First-principles data

HSE gives HgIn2PbBr4 (space group C2/m, #12) an electron effective mass m* of 0.37 m_e.
LDA gives KNaCdTe2 (space group I-4m2, #119) an electron effective mass m* of 0.12 m_e.
LAK gives GaAl3Sb3As (space group R3m) an electron effective mass m* of 0.09 m_e.
TASK predicts that LaAgCdAs2 (space group P3m1, #156) has an electron effective mass m* of 0.25 m_e.
r2SCAN+D3(BJ)-ATM gives MgCd2Zn3O6 (space group P3m1) an electron effective mass m* of 0.16 m_e.
PBEsol+D3 gives I3F (space group Cmc21) an electron effective mass m* of 0.29 m_e.
WC gives Y3Se2SF3 (space group R32) an electron effective mass m* of 0.29 m_e.
r²SCAN predicts that Pb3GeSe4 (space group R-3m, #166) (remark: doubtful) has an electron effective mass m* of 0.15 m_e.
rVV10 gives W4S2TeSe5 (space group Cm) (remark: doubtful: it relaxed to a cell whose proportions differ from the given one's by over 8%) an electron effective mass m* of 0.50 m_e.
HISS predicts that Zn2Sn2P3As (space group C2, #5) has an electron effective mass m* of 0.11 m_e.
PBEsol+D3(BJ) predicts that Rb4TeHI (space group I4mm, #107) has an electron effective mass m* of 0.45 m_e.
TASK gives Pb5HgSe3Te3 (space group P3m1) (remark: doubtful) an electron effective mass m* of 0.26 m_e.
TASK predicts that In2Ga4AlP7 (space group Imm2, #44) has an electron effective mass m* of 0.34 m_e.
r2SCAN+D4 predicts that CsGaAsH (space group P3m1, #156) has an electron effective mass m* of 0.10 m_e.
r²SCAN gives RbKTl2Br4 (space group P2/m, #10) an electron effective mass m* of 0.45 m_e.
GGA-PBEsol gives CdHgZn6S8 (space group P3m1, #156) an electron effective mass m* of 0.16 m_e.
HISS gives GaAl4As5 (space group Cm) (remark: doubtful) an electron effective mass m* of 0.31 m_e.
rVV10 predicts that LiScNiGe (space group F-43m, #216) (remark: doubtful) has an electron effective mass m* of 0.80 m_e.
r²SCAN predicts that CsRb2RhF6 (space group R-3, #148) (remark: doubtful) has an electron effective mass m* of 3.48 m_e.
GGA-PBEsol predicts that CaZn2TeO6 (space group R3) has an electron effective mass m* of 0.31 m_e.
LDA gives Al5P2AsSb2 (space group R3m, #160) an electron effective mass m* of 0.35 m_e.
r²SCAN predicts that Mg3ZnS2Te2 (space group C2) has an electron effective mass m* of 0.21 m_e.
LMBJ predicts that Al2STe2 (space group Imm2, #44) has an electron effective mass m* of 0.39 m_e.
GGA-PBEsol predicts that Ba2ZnO2Cl2 (space group C2/m) has an electron effective mass m* of 0.44 m_e.
vdW-DF3-opt1 gives Zn4Se2STe (space group I-42m, #121) an electron effective mass m* of 0.10 m_e.
GGA-PBEsol predicts that PbZn3S2Se2 (space group Pm) (remark: doubtful) has an electron effective mass m* of 0.19 m_e.
r²SCAN gives ordered Ca0.8Sr0.2O (space group I4/m, #87) (remark: doubtful) an electron effective mass m* of 0.56 m_e.
rSCAN predicts that YAlP2 (space group P3m1) has an electron effective mass m* of 0.57 m_e.
optPBE-vdW gives TaMnFeSn (space group F-43m, #216) (remark: doubtful: the gap is so narrow that the bands may be inverted) an electron effective mass m* of 1.96 m_e.
r²SCAN predicts that ordered KCl0.2I0.8 (space group Immm, #71) has an electron effective mass m* of 0.36 m_e.
r2SCAN+D3(BJ) gives Mo4S7Se (space group Cm) (remark: doubtful) an electron effective mass m* of 0.64 m_e.
GAM gives AgIrS2 (space group P-3m1) an electron effective mass m* of 0.27 m_e.